Computed values

monoclinic ZrO2 [P21/c], Li on Zr's site, in its lowest form at each charge / HSE06 hybrid DFT (remark: a doubtful state; the supercell may bias an open shell's anisotropy; not checked against measurements) / transition level above the valence band top at a hydrostatic volume change of -1.5% (0/-1): 1.553 eV / transition level above the valence band top at a hydrostatic volume change of +1.5% (0/-1): 1.632 eV / transition level above the valence band top at -2% biaxial strain in the (001) plane (0/-1): 1.578 eV / transition level above the valence band top at -1% strain under uniaxial stress along [100] (0/-1): 1.593 eV / transition level above the valence band top at +1% strain under uniaxial stress along [100] (0/-1): 1.568 eV
isolated system of one neutral chlorine atom and one neutral cadmium atom, lowest electronic state found, classical scattering, repulsive part of the potential, vs. center-of-mass energy / scalar-relativistic CCSD(T) (remark: not checked against measurements; the basis may hold a barely bound electron too tightly) / momentum-transfer cross section (at 3000 eV): 0.637 Å²
alpha-Al2O3 [R-3c], C on Al's site next to Ca on Al's site, charge 0, C1 symmetry / RPBE at r2SCAN's lattice / mean distance from C to 2 O neighbours (for the defect's C): 1.277 Å
AlN(0001) with 75% of the surface Al atoms bearing NH2 and 25% bearing NH3, reaction N-H* + Ru(PhEt)(Et-chd) → N-Ru(PhEt)(Et-chd·H)* (Ru(PhEt)(Et-chd) = (1-ethyl-1,4-cyclohexadiene)(ethylbenzene)ruthenium), 1.00 nm² surface unit cell / rev-vdW-DF2//r2SCAN+rVV10 (remark: not checked against measurements; includes a surface proton's move; the polar slab has an unscreened field) / reaction energy (from the separated reactants to the adsorbed products): 1.76 eV